Calculated properties

According to r²SCAN, vacancy-assisted diffusion of substitutional Ag on N sites in TiTaN2 [#141] (an ordered alloy) (remark: not checked against measurements; activation energies built on it missed their lab check) has a migration barrier Em (∥ [010]) of 2.81 eV, an upper-bound activation energy for migration in three dimensions of 2.87 eV and a peak energy of the highest impurity–vacancy exchange step, measured from the most strongly bound impurity–vacancy pair of 1.93 eV.
At the r²SCAN level, oxygen interstitial defect in amorphous In-Ga-Zn oxide of metal composition In:Ga:Zn = 1:2:1 (at a site where it rests at charge 0 as a peroxide ion, with O bonded to In at 2.11 Å, Zn at 2.11 Å, and O bonded to Ga at 1.85 Å, In at 2.32 Å, Fermi level at the conduction band minimum, against ½O2) (remark: a learned potential made the glass; not checked against measurements, and a related check on crystals missed; a single hole may be bound too weakly; one site in one model) shows a formation energy at charge -1 of -0.17 eV.
At the HSE level, the Ti_Hf–Ba_Hf pair in monoclinic hafnium oxide [#14] (charge -3, spin 1/2, about C1 symmetry, nucleus: O with 3 Hf at 2.00 to 2.18 Å, 2.96 Å from the atom with the most spin) shows a smallest-magnitude principal value of the ¹⁷O hyperfine tensor of -3.58 MHz, a ¹⁷O HFC principal value Aii (second largest in magnitude) of -3.79 MHz, a principal component of A(¹⁷O) with the largest absolute value of -7.30 MHz and a core spin-polarisation contribution to A_iso(¹⁷O) of 0.58 MHz.
At the PBEsol on r²SCAN geometries level, a recoiling N atom in BN [F-43m] (bonded to 4 B, 184-atom cell at 0 K, kicked about 3° off [100], 52° from pointing at a bonded neighbour, on a line that passes 0.2 Å from the N atom 3.6 Å ahead, one trajectory after a recoil of 29.7 eV) (remark: not checked against measurements) shows a highest potential energy of any trajectory frame, referenced to the ideal crystal of 23.46 eV.
According to r²SCAN, Mn_Sc at the Al3Sc(111)//Ru(0001) CSL interface (substituting on the most compressed Sc site, one solute atom per 0.87 nm², matched at 3:13 surface cells, rotated by 16.1°, Ru strained by 2.7% and 2.7%) (remark: not checked against measurements; an idealized interface, with no sites tried inside the Ru) has a segregation energy relative to a substitutional site in bulk Al3Sc (negative = favorable segregation) of -0.75 eV.
At the r²SCAN + T-matrix and Boltzmann transport level, O_Sb in zinc-blende gallium antimonide (charge -1, O relaxed off the site, no free-carrier scattering, 1e20 defects/cm³) (remark: this method missed its lab check on dopants that give free carriers; the defect's scattering is probably a little low) shows a κ_lat at 300 K with the defect modeled as a pure force-constant perturbation of 11.5 W/(m K).
At the DD-RSH-CAM level, B_Se in cristobalite-like germanium diselenide [#122] (remark: a further charge may be stable) shows a maximum stable charge state of 0.00 e and a lowest value of q among the stable charge states of -3 e.
At the collision-limit rate theory on ωB97M-V//ωB97X-D3(BJ) level, the gas-phase ligand-exchange reaction TiHCl3 + AlH3 → TiH2Cl2 + AlH2Cl (remark: not checked against measurements; no saddle was found, and the real rate may be far lower) shows a common logarithm of an upper bound on the second-order rate coefficient in cm³ molecule⁻¹ s⁻¹ at 100 °C in the infinite-pressure limit of -11.9, a common logarithm of an upper bound on the second-order rate coefficient in cm³ molecule⁻¹ s⁻¹ at 200 °C in the infinite-pressure limit of -11.1, a common logarithm of an upper bound on the second-order rate coefficient in cm³ molecule⁻¹ s⁻¹ at 300 °C in the infinite-pressure limit of -10.6 and a common logarithm of an upper bound on the second-order rate coefficient in cm³ molecule⁻¹ s⁻¹ at 400 °C in the infinite-pressure limit of -10.2.
At the r²SCAN level, an unsupported (11-20) film with a thickness of 0.82 nm, made of Cu2Al3 [#164] (4 atomic layers) (remark: not checked against measurements) shows an excess energy with respect to bulk at 0 K of 0.242 eV per atom and an excess energy per unit nominal surface area at 0 K of 1.10 J/m².
According to r²SCAN+rVV10, a gain peak (mostly the antisymmetric C-H stretch of CH3 bonded to Si) in the infrared difference spectrum (after less before, reacting groups only, field normal to the surface, 20 cm-1 line width) of the step SiH3CH3(g) → SiH2CH3* + H* (at an adatom and the nearest rest atom (bare Si and bare Si)) on clean Si(111)-(2×2) adatom surface (1.5 nm² cell) (remark: not checked against measurements; the product may have lower forms) has an increase in infrared intensity per cell (equivalent single line of the same height) of 1.4 km/mol.
According to harmonic transition-state theory on r²SCAN+rVV10//rev-vdW-DF2, the reaction NiCp(NO)* → Ni(cyclo[CCHCHCHCH])(NO)* + H* on Si-terminated NiSi2(111) precovered with 5.2 I per nm² (1.15 nm² cell) (remark: the same calculation in rev-vdW-DF2 missed its lab check on clean surfaces' barriers; an adsorbed state may be short-lived; may be too fast, as any rise to the separated fragments isn't counted) has a log10(kf/s⁻¹) at 200 °C of 1.0, a log10(kf/s⁻¹) at 300 °C of 3.3 and a log10(kf/s⁻¹) at 400 °C of 4.9.
According to r²SCAN, diffusion of the pair of substitutional Cl and a vacancy on Cu sites along the (101)[010] symmetric tilt grain boundary in θ-CuAl2 (remark: not checked against measurements; the defect's lowest form includes an antisite, and might come apart; a lower structure of the clean boundary exists) has an energy of the defect at the boundary minus that of the same defect in bulk CuAl2 of -1.46 eV.
At the r²SCAN+rVV10//rev-vdW-DF2 level, the dissociation of adsorbed SiBr3Cl into adsorbed SiBr3 and Cl on Mo/Si-terminated tetragonal MoSi2(110) (remark: not checked against measurements) shows a reaction energy with each species adsorbed separately of -0.43 eV.
At the r²SCAN-D4/SMD//B3LYP-D4 level, Si-N bond breaking by H2O at the SiF2-NH site of the silicon nitride ring model SiF2NH(SiH2NH)3 in water (3 further explicit waters, in pure water, associative path) (remark: this method missed its lab check; ωB97M-V's Si-N barriers are far below those from measured etch rates) shows a free energy of activation ΔG_act (25 °C, max. rise from reactants or any prior minimum) of 37.5 kJ mol⁻¹ and a lg(k/s⁻¹) per bond from Eyring theory in pure H2O at 25 °C of 6.2.
According to r²SCAN, Os on Al's site in Al [Fm-3m] has a local magnetic moment on Os of 0 μB, a relaxation volume of -8.6 Å³ and a shortest osmium-aluminum distance of 2.76 Å.
At the DD-r²SCAN level, the v_In–Se_P pair in zinc-blende indium phosphide (in its lowest form at each charge) (remark: the spin is unsure) shows a relaxation volume of the defect with charge 0 of -4.4 Å³, a lowest (most negative or least positive) strain derivative of the formation energy among defect orientations, (001) biaxial tension, q = 0 of 1 meV/%, a largest (most positive or least negative) strain derivative of the formation energy among defect orientations, (001) biaxial tension, q = 0 of 26 meV/%, a strain derivative of the defect formation energy for uniaxial stress along [110] (tensile strain positive), charge state 0, minimum over defect orientations of -16 meV/% and a strain derivative of the defect formation energy for uniaxial stress along [110] (tensile strain positive), charge state 0, maximum over defect orientations of 21 meV/%.
According to r²SCAN, an O atom (neighbours Ga at 1.92 Å (which has 4 O), In at 2.12 Å (5 O), Zn at 2.19 Å (4 O), In at 2.29 Å (4 O); 2.54 Å from the defect) at an O vacancy holding one H (charge -1; as H on metal; the missing O was bonded to 3 In and 1 Zn; nearest metals In at 1.7 Å, Zn at 1.7 Å, In at 2.1 Å, In at 2.5 Å and Ga at 3.6 Å) in amorphous InGaZnO4 (remark: not checked against measurements; a learned potential made the glass; it may ionize in a larger cell; metals trap two of the electrons, and in HSE06 such forms are almost never as stable as charge +1; without the cell's charged background, about 0.2 eV higher per unit of positive charge; with the core hole its sign may differ) has an initial-state oxygen 1s core-electron binding energy minus its mean value in the film without defects of 0.63 eV and an initial-state ΔBE(O 1s) vs. the same atom without the defect of 0.34 eV.
At the dielectric-dependent range-separated hybrid r²SCAN level, adjacent substitutional niobium (on the molybdenum site) and carbon (on the sulfur site) in free-standing monolayer 2H-MoS2 (remark: such values missed their lab check) shows a (0/+1) donor level above the valence band of 0.35 eV, a (0/+1) donor level below the conduction band of 2.40 eV, a position of the +1/0 defect transition level relative to E_vac of -6.31 eV, a (-1/0) acceptor level above the valence band of 1.17 eV, a (-1/0) acceptor level below the conduction band of 1.59 eV and a position of the 0/-1 defect transition level relative to E_vac of -5.49 eV.
At the r²SCAN with a full core hole level, an O atom (neighbours Zn at 1.92 Å (which has 4 O), Zn at 1.94 Å (5 O), In at 2.12 Å (5 O), In at 2.23 Å (6 O)) in amorphous indium zinc oxide with an atomic In:Zn ratio of 1:3 (defect-free, quenched sample 7, 1 eV broadening, energy scale calibrated to ZnO's measured peak) (remark: not checked against measurements; a learned potential made the glass) shows a cross section at the 1st of 2 maxima in the O K-edge NEXAFS spectrum of 1.02 Mb and an O K-edge XAS peak cross-section (peak 2 of 2) of 0.97 Mb.
At the HSE06 ΔSCF level, an Al atom (bonded to 5 O at 1.79 to 1.86 Å; 2.4 Å from the defect's centre; 0.8 Å into the amorphous Al2O3 from the interface) at an O vacancy (charge +2; at the interface) in a stack of orthorhombic Hf0.5Zr0.5O2(100) on amorphous Al2O3 (remark: atoms' shifts narrowly missed their lab check; one small model of the interface; the alloy is an ordered stand-in; the frozen core made Al's shifts 12% off in test molecules) shows an Al 2p core-level shift relative to the same atom in the defect-free structure of 0.63 eV.
According to rev-vdW-DF2, an ordered monolayer of the carboxylic acid C9H18O2 (R-COOH → RCOO* + H*, R = octyl, H* on a surface anion) on adsorbate-free rutile-type GeO2(110) (3.74 molecules per nm², 2 per cell) (remark: this kind of calculation missed its lab check; sensitive to the slab's thickness; such tilts were far too large) has a mean θ_tilt (tail axis to surface normal) of 49.5 °.
According to r²SCAN, Re diffusion in the Rh bulk (remark: this method missed its lab check; not relaxed in its magnetic state) has an excess energy of the Re_Rh–V_Rh defect complex over the most favorable Re state there of 1.76 eV.
According to r²SCAN, an O atom (bonded to 3 Ga; 3.39 Å from the defect) at interstitial H (charge +1; as a hydroxyl; nearest metals Ga at 2.6 Å, Ga at 2.6 Å, Ga at 2.7 Å, Ga at 3.1 Å and In at 3.3 Å) in amorphous indium gallium oxide with an atomic In:Ga ratio of 1:2 (remark: such values missed their lab check; a learned potential made the glass; includes a lasting rearrangement of the glass) has an oxygen-17 quadrupolar coupling C_Q of 5.53 MHz and an electric field gradient asymmetry parameter of 0.59.
According to HSE, an O vacancy with added H near the interface of SiO2 on relaxed Si0.5Ge0.5(001) (0.0 Å into the amorphous SiO2 from interface 1) (remark: one site in one model; shallow levels aren't counted) has a stable charge state at the VBM of Si0.5Ge0.5 of 1 e and a stable charge state for the Fermi level at the Si0.5Ge0.5 conduction band minimum of -1 e.